{"formula": "monoclinic GaSbO4", "sg": "No. 12", "xc": "PBEsol", "V/N [Å³ per atom]": 12.6}
{"formula": "tetragonal intermetallic PtNi2Ga", "sg": "No. 119", "xc": "PET-OMat-S (machine-learned potential)", "elastic stiffness coefficient c44 [GPa]": 80.98, "Poisson's ratio νH in the Hill approximation": 0.360, "vL (polycrystal) [km s⁻¹]": 4.631, "transverse sound velocity vt of the polycrystalline aggregate [km s⁻¹]": 2.168, "Debye temperature from elastic wave velocities [K]": 310.5}
{"formula": "orthorhombic lanthanum palladium gold antimonide (La2Pd4AuSb3)", "sg": "No. 21", "case": "substitutional Pt on the Pd site (Pt_Pd) (site 2 of 3), 1 out of 12", "xc": "HSE06", "density of states N(E) averaged over approximately EF ± 0.4 eV [states/eV per atom]": 0.319}
{"formula": "(110)-oriented B2 YAl surface", "case": "film thickness 10.1 Å", "xc": "SevenNet-l3i5 (machine-learned potential)", "surface energy γ [J/m²]": 0.85}
{"formula": "orthorhombic intermetallic Zr8Cr2FePt", "sg": "No. 21", "xc": "MACE-MPA-0 (machine-learned potential)", "E_f [eV atom⁻¹]": -0.13}
{"formula": "KBr3", "sg": "R-3m", "case": "(11-20) surface, 10.6 Å film", "xc": "HSE06", "surface energy γ [J/m²]": 0.07}
{"formula": "monoclinic GaIn7P7As", "sg": "No. 6", "case": "neutral In-site vacancy (V_In) (site 6 of 7), supercell size: 32 atoms", "xc": "PBEsol", "calculated widest gap in the density of states around EF [eV]": 0.395, "calculated E_gap (HOMO-LUMO) [eV]": 0.000}
{"formula": "minium (Pb3O4)", "lab value": "formation enthalpy = -734.7 kJ/mol (tetragonal, 298 K)", "xc": "MS2", "remark": "doubtful: it includes the strain energy of another functional's geometry", "E_f [eV atom⁻¹]": -1.09}